{"formula": "YTiZn2", "sg": "P4/mmm", "xc": "r²SCAN", "electrons per atom (filled shells, Y 4d)": 2.6, "band centre from the Fermi level (filled shells, Y 4d) [eV]": -1.78, "electrons per atom (filled shells, Ti 3d)": 3.1, "band centre from the Fermi level (filled shells, Ti 3d) [eV]": -1.26, "electrons per atom (filled shells, Zn 3d)": 9.9, "band centre from the Fermi level (filled shells, Zn 3d) [eV]": -7.21}
{"formula": "SrCuV2O7", "sg": "Pnma", "xc": "r²SCAN+U", "mean Bader basin volume (Sr) [Å³]": 16.9, "mean Bader basin volume (Cu) [Å³]": 9.8, "mean Bader basin volume (V) [Å³]": 7.5, "mean Bader basin volume (O) [Å³]": 15.0}
{"formula": "C10H12BrNO3S", "sg": "P2_1", "xc": "r²SCAN+rVV10", "elastic constant (C11) [GPa]": 15.2, "elastic constant (C12) [GPa]": 8.2, "elastic constant (C13) [GPa]": 9.0, "elastic constant (C22) [GPa]": 19.3, "elastic constant (C23) [GPa]": 11.5, "elastic constant (C33) [GPa]": 16.4}
{"formula": "La2MgPt3Al4", "sg": "P-4m2", "xc": "r²SCAN", "quadrupole coupling size (Mg) [MHz]": 1.99, "highest NQR line (Mg) [MHz]": 0.598}